{"formula": "ZrO2:(Ga,Ta) in the polar Pca2₁ phase, on 12.5% and 12.5% of cation sites respectively", "case": "0 GPa, Zr24Ga4Ta4O64 quasirandom supercell, single configuration", "xc": "r²SCAN+rVV10", "remark": "not checked against measurements", "Hill bulk modulus [GPa]": 108, "Hill shear modulus [GPa]": 82}
{"formula": "gas-phase dissociative electron attachment e⁻ + Ga(NMe3) → Ga⁻ + NMe3", "xc": "ωB97M-V//ωB97X-D3(BJ)", "remark": "not checked against measurements; an atom's spin-orbit lowering may be too small", "thermochemical threshold energy at 0 K [eV]": 0.26}